{"compound": "ScHf₂Ni₃", "space_group": "No. 123", "method": "DFT-r2SCAN", "imaginary part of the interband dielectric function at 3 eV": 11, "imaginary part of the interband dielectric function at 5 eV": 13}
{"compound": "La₃Hf", "space_group": "No. 139", "method": "DFT-r2SCAN", "imaginary part of the interband dielectric function at 0.5 eV": 127, "imaginary part of the interband dielectric function at 0.75 eV": 93, "imaginary part of the interband dielectric function at 1 eV": 65, "imaginary part of the interband dielectric function at 1.25 eV": 45, "imaginary part of the interband dielectric function at 1.5 eV": 34, "imaginary part of the interband dielectric function at 2 eV": 25}